compound & symmetry & method & remark & ΔEf [eV/atom] \\
\hline
SrMgF4 & Cmc21 & SevenNet-0 (machine-learned potential) & - & -3.7 \\
HfNbS8TaZr & P2/m, #10 & DFT (PBEsol) & doubtful: it includes the strain energy of another functional's geometry & -1.3 \\